First-principles data

| formula | symmetry | case | theory | result |
|---|---|---|---|---|
| LiNiSc2 | P4/mmm | - | PBEsol+DMFT | largest screened d-shell local moment in the paramagnetic phase 0.070 μ_B; max. instantaneous d moment 1.038 μ_B; quasiparticle mass renormalization 1.069 |
| Heusler Co2GaMn | - | - | PBEsol+DMFT | largest screened d-shell local moment in the paramagnetic phase 3.296 μ_B; max. instantaneous d moment 3.507 μ_B |
| N4NbTiW2 | Amm2 | neutral V_W (site 1 of 2), 24 atoms/cell | PBEsol+DMFT | largest screened d-shell local moment in the paramagnetic phase 0.088 μ_B; max. instantaneous d moment 1.575 μ_B |
| Fe4Zn3 | - | (001)-oriented film, slab thickness ca. 10 Å, Miller indices {100} in the underlying cubic lattice, In substitution at the outermost Zn positions | PBEsol+DMFT | largest screened d-shell local moment in the paramagnetic phase 1.617 μ_B; max. instantaneous d moment 2.233 μ_B |